First-principles data

Compound & Symmetry & Theory & Result \\
\hline
strontium manganese iridium phosphide SrMnIrP$_2$ & No. 119 & r²SCAN & computed fundamental gap including spin–orbit effects 0.00 eV \\
iron vanadium chloride FeVCl$_6$ & No. 15 & r²SCAN+U+rVV10 & electron effective mass m$_e$* along the b direction 4.5 m_e; effective electron mass in the a direction 4.8 m_e \\